Calculated properties

r2SCAN ΔSCF on r2SCAN+rVV10 geometries run on hydroxylated w-ZnO(0001) with a bridging OH coverage of 5.6 nm⁻², Sn atom (in I3Sn; bonded to 3 I, and to 2 O of the surface) of the adsorbed product of the step O-H* + SnI4 → O-SnI3* + HI, surface concentration Γ = 0.92 nm⁻² (remark: not checked against measurements; the slab has an unscreened polarization field; the product may have lower forms; less sure, as electrons probably drifted into a level that the hole pulls down) finished: Sn 3d5/2 core-level shift with respect to Sn bound to 4 I atoms in gaseous SnI4 = -3.48 eV, electronic relaxation part of the tin 3d5/2 XPS shift, referenced to Sn attached to 4 I in SnI4 vapour = -0.96 eV
r²SCAN run on initially clean Ru(10-10) with 13.1 O atoms added per nm², recoil ejection of RuO from the surface, outward-normal kick to the whole RuO group incl. shared ligands, 8 Ru-Ru, 2 Ru-O and 2 O-Ru bonds to the surface, Ru 1.59 Å below the highest atom, 0.92 nm² cell, 0 K (remark: this method missed its lab check on differences between elements' cohesive energies) finished: rigid separation energy of neutral RuO from the surface (no atoms relaxed) = 9.17 eV
r2SCAN ΔSCF run on a-Ga-Zn-O (cation ratio Ga:Zn = 1:2), Zn atom (neighbours O at 1.86, 1.99 and 2.07 Å; H at 1.67 Å; nearest metal Zn at 2.56 Å; 1.67 Å from the defect) at an O vacancy holding two H (charge 0; as two H on metals; the missing O was bonded to 1 Ga and 3 Zn; nearest metals Zn at 2.0 Å, Ga at 2.2 Å, Zn at 2.3 Å, Zn at 2.3 Å and Ga at 3.3 Å) (remark: not checked against measurements; a learned potential made the glass) finished: Zn 2p core-level binding energy shift relative to the Zn average in the defect-free film = 0.44 eV
HSE06 ΔSCF on r2SCAN+rVV10 geometries run on pristine (10-10) facet of β-phase Si3N4, C atom (bonded to 3 H and Si; C-Si 1.87 Å) of intact adsorbed SiMe3(NMe2), surface concentration Γ = 0.76 nm⁻² (remark: its lab check passed, but had no case like this; a bond of the surface opens) finished: C 1s BE (vs. E_vac of the adsorbate-free surface, one-point calibration to experiment) = 290.89 eV
PBEsol on HSE06 geometries run on GaN, Cd_Ga-Al_Ga complex, charge 0, spin 1/2, about Cs symmetry, nucleus: Ga with 4 N at 1.92 to 1.96 Å, 5.16 Å from the atom with the most spin, mean of 2 alike finished: C_Q(⁶⁹Ga) = -7.28 MHz, Voronoi spin population of the atom = 0.003 electrons
rev-vdW-DF2//r2SCAN+rVV10 run on β phase of the clean GaAs(001)-c(4×4) surface, reaction SbH3(g) → SbH2* + H* (dissociative adsorption) at the two atoms of one dimer (bare As and bare As), dimer in the middle position of its block, in-plane cell area 1.28 nm² (remark: r2SCAN+rVV10 missed its lab check on barriers; other bonds change too) finished: ΔE‡_rev = 0.31 eV
r²SCAN run on amorphous In-Ga-Zn-O (In:Ga:Zn = 3:2:1), O atom (bonded to 1 In, 1 Ga and 2 Zn; 2.68 Å from the defect) at an O vacancy holding one H (charge +1; as H on metal; the missing O was bonded to 1 In, 1 Ga and 2 Zn; nearest metals In at 2.0 Å, Zn at 2.1 Å, Zn at 2.3 Å, Ga at 2.5 Å and In at 3.6 Å) (remark: such values missed their lab check; a learned potential made the glass; includes a lasting rearrangement of the glass) finished: ¹⁷O quadrupole coupling constant (C_Q) = -3.99 MHz, electric field gradient asymmetry parameter = 0.48
harmonic transition-state theory on rev-vdW-DF2 run on MoO2I2* → MoO2I* + I* on Mo(110) precovered with 10.7 H/nm², simulation cell of 1.12 nm² in the surface plane (remark: this method missed its lab check on clean surfaces' barriers; may be too fast, as any rise to the separated fragments isn't counted) finished: common logarithm of the reaction probability per surface collision from the gas phase at 300 °C, layer blocking not included = 0.0
r²SCAN run on a-In-Zn-O (cation ratio In:Zn = 2:1), O atom (bonded to 3 In and 1 Zn at 2.02 to 2.34 Å), pristine structure from quench run 6 (remark: such values missed their lab check; a learned potential made the glass) finished: ¹⁷O quadrupole coupling constant (C_Q) = 4.97 MHz, electric field gradient asymmetry parameter = 0.29
HSE06 (partly with r2SCAN force constants) + T-matrix and Boltzmann transport run on β-Ga2O3, Ni_Ga defect, octahedral Ga position, defect charge +1, N_defect = 1 x 10^20 cm^-3, carrier scattering of phonons omitted (remark: the same calculation in r2SCAN missed its lab check on dopants that give free carriers; the defect's scattering is probably a little low; the change in the bonds probably reaches beyond the atoms calculated; the longest shear waves are probably too slow) finished: mean phonon scattering rate at 1 THz due solely to defect-induced IFC changes = 0.11 ns⁻¹
HSE run on hexagonal BN, B_N-Al_B complex, at the measured lattice, charge +1, spin 1/2, about Cs symmetry, nucleus: B with 2 B at 1.59 to 1.60 Å, part of the defect and with the most spin (remark: in a test radical the isotropic part was over 25% off the all-electron value) finished: A(¹¹B) principal value (smallest in magnitude) = 165 MHz, ¹¹B principal hyperfine component A_2 (intermediate in magnitude) = 167 MHz, largest-magnitude principal value of A(¹¹B) = 252 MHz, core polarisation term of the ¹¹B isotropic HFCC = -32.4 MHz
r2SCAN+rVV10 run on bare (001) surface of monoclinic HfO2, surface Hf atom (bonded to 6 O, and to Cl of the adsorbate; 1.2 Å below the adsorbate-free surface's top heavy atom) beside reacted SiCl4 (split into Cl3Si (on Hf and O) and Cl (on Hf)), surface concentration Γ = 0.95 nm⁻² (remark: the surface is metastable, as it has a lower form; includes a rearrangement of the slab; other products may be lower) finished: minimum bond distance r_min(Hf–O) = 2.00 Å, longest Hf-O bond distance = 2.30 Å, length of the Hf-Cl bond to the adsorbed species = 2.68 Å
LAK on r2SCAN geometries run on amorphous In-Ga-Zn-O (In:Ga:Zn = 2:1:1), O atom (bonded to 3 In and 1 Ga; 3.38 Å from the defect) at an O vacancy holding one H (charge -1; as H on metal; the missing O was bonded to 1 In, 1 Ga and 1 Zn; nearest metals Zn at 1.5 Å, Ga at 1.8 Å, In at 2.0 Å, Ga at 2.7 Å and Zn at 3.5 Å) (remark: such values missed their lab check; a learned potential made the glass; the structure isn't a minimum in HSE06; it may ionize in a larger cell; metals trap two of the electrons, and in HSE06 such forms are almost never as stable as charge +1) finished: ¹⁷O quadrupole coupling constant (C_Q) = -2.26 MHz
HSE06-D3(BJ)//r2SCAN+rVV10 run on (2×1)-reconstructed Si(001) slab with the remaining surface sites capped by H atoms, reaction GeCl3* + H* → GeCl2* + HCl(g) (elimination from an adsorbed fragment; the group's Cl leaves with the other site's H) at neighbouring atoms of two dimers in one row (Ge-GeCl3 and Ge-H), periodic cell with a 2.36 nm² cross section (remark: not checked against measurements; the path's product lies well above the lowest) finished: reaction energy ΔE with the products at infinite separation = 2.41 eV, reaction energy with the products still adsorbed = 2.14 eV, ΔE for desorption of the volatile product = 0.27 eV
HSE run on oxygen interstitial close to the amorphous Al2O3/amorphous InGaZn4O7 interface, 4.3 Å into the amorphous InGaZn4O7 from interface 1, bonded to 1 Ga + 1 In + 2 Zn at charge 0, bonded to 2 Al + 1 In + 1 Zn at charge -2 (remark: one site in one model; includes a wider rearrangement of the stack; the defect moves or rebonds away from this site; not converged with the cell's size; its depth differs with its charge; this method missed its lab check) finished: U_eff (q = -1) = -1.60 eV
r2SCAN molecular dynamics run on Sb2Te3, tellurium recoil atom, quintuple-layer tetradymite, 6 bonded Sb, 140 atoms at 0 K with the r2SCAN+rVV10 lattice, PKA direction roughly 3° from [0001], 48° from pointing at a bonded neighbour, its line passing 2.4 Å from the Sb atom 2.1 Å ahead (remark: not checked against measurements) finished: excess energy of the relaxed damaged cell over the undamaged cell following a recoil of 10.9 eV = 3.60 eV, excess energy of the relaxed damaged cell over the undamaged cell following a recoil of 11.9 eV = 4.32 eV
GGA-PBEsol run on H-saturated Si(100)-2×1 (two H per dimer, one on each Si), band of the symmetric Al-C stretch of CH3 bonded to Al (one mode per cell) at the reacting site after the step Si-H* + AlMe3 → Si-AlMe2* + CH4, lateral cell size 1.2 nm² (remark: the product may have lower forms) finished: ν̃_harm = 570 cm^-1
transition-state theory on HSE06-D3(BJ)//r2SCAN+rVV10 with a CCSD(T) cluster correction run on amorphous SiO2 surface with 4.1 OH groups per square nanometer, reaction O-H* + O-Ge(OH)3* → (O)2Ge(OH)2* + H2O (condensation; following O-H* + GeCl4 → O-GeCl3* + HCl and then O-GeCl3* + H2O → O-GeCl2(OH)* + HCl and then O-GeCl2(OH)* + H2O → O-GeCl(OH)2* + HCl and then O-GeCl(OH)2* + H2O → O-Ge(OH)3* + HCl; the grafted Ge is bonded to one O of the surface), periodic cell with a 1.45 nm² cross section (remark: not checked against measurements; one patch of a glass that a learned potential made) finished: log₁₀(k/s⁻¹) for barrier crossing at 100 °C = 2.3, log₁₀(k/s⁻¹) for barrier crossing at 200 °C = 4.3, log₁₀(k/s⁻¹) for barrier crossing at 300 °C = 5.6, log₁₀(k/s⁻¹) for barrier crossing at 400 °C = 6.5
TASK on r2SCAN geometries run on GaAlAs2 (space group P-4m2) in which Se replaces 1.56% of the As atoms (3.4×10²⁰ cm⁻³), ordered alloy supercell, periodic charge-neutral doping, pristine r2SCAN lattice constants, SOC not included (remark: not checked against measurements) finished: doped-to-undoped band velocity ratio at the Fermi surface, corrected for supercell band folding = 0.99, retained spectral weight (unfolded band, Fermi surface) = 89 %, Se band character at E_F = 2.7 %, wavefunction weight of the undoped band on the replaced atom at k_F = 0.6 %
r2SCAN ΔSCF on r2SCAN+rVV10 geometries run on amorphous Al2O3 with a surface OH density of 7.2 nm⁻², Hf atom (in C16H41HfN4; bonded to 4 N, and to O of the surface) of reacted Hf(NEt2)4 (turned into C16H41HfN4 (with H from the slab, on O)), surface concentration Γ = 0.45 nm⁻² (remark: not checked against measurements; one small patch, and a learned potential made the glass; the surface is metastable, as it has a lower form; other products may be lower; less sure for a transition metal in a compound) finished: core-level Hf 4f7/2 binding-energy shift (relative to Hf bonded to 4 N in gaseous Hf(NEt2)4) = -0.01 eV, initial-state part of the Hf 4f7/2 shift (relative to Hf bonded to 4 N in gaseous Hf(NEt2)4) = 0.41 eV, final-state (screening) part of the Hf 4f7/2 shift (relative to Hf bonded to 4 N in gaseous Hf(NEt2)4) = -0.42 eV
LDA on r2SCAN+rVV10 geometries run on M-phase (P21/c) HfO2 (001) film with 6 layers of metal ions and vacuum on both sides, 2x1 cell, bare film, Zr-doped at 1 Hf sites, cell area 53 Å², dopants in the 2nd cation layer (remark: not checked against measurements) finished: solution energy (taking up monoclinic ZrO2 and giving off monoclinic HfO2) = -0.032 eV per Zr, vacuum-level step change ΔΔE_vac (doped minus undoped, dopant side minus opposite side) = -0.02 eV
r2SCAN+rVV10 run on clean GaAs(110) surface, reaction Ga(CH3)3(g) → Ga(CH3)2* + CH3* (dissociative adsorption; Ga(CH3)2 goes to the As atom and CH3 to the In atom) at two bonded surface atoms (bare In and bare As), 1.35 nm² slab cell (remark: the adsorbed state is at another site) finished: ZPE shift of the initial-state adsorption energy (before reaction) = 0.03 eV
DFT-LDA run on 1L AgLaP2S6 (CuInP2S6 prototype), with the ferroelectric distortion removed, ferroelectric-phase lattice kept (remark: not checked against measurements) finished: ΔE relative to the polar state = 249.04 meV per 10-atom cell
RPBE run on Zr (P63/mmc), under [2-1-10] uniaxial tensile stress (remark: the same calculation in r2SCAN missed its lab check) finished: ideal tensile strength (first maximum of the true stress) = 3.18 GPa